Simulation summary

At the PBEsol on r2SCAN+rVV10 geometries level, a free-standing (011) film of 8 cation layers cut from monoclinic (P21/c) Hf0.5Zr0.5O2 (Hf and Zr in alternate planes, with 3 NH3 taken up on each face per 38 Å² cell) (remark: not checked against measurements) shows a surface energy (mean of both faces, relative to the crystal and free NH3 at 0 K) of 0.24 J m-2, a ΔE vs. bulk m-phase (P21/c) and free NH₃ at 0 K of 71.1 meV per cation and an energy of adsorption on the initially bare film, per NH₃ (negative when energetically favoured) of -1.030 eV.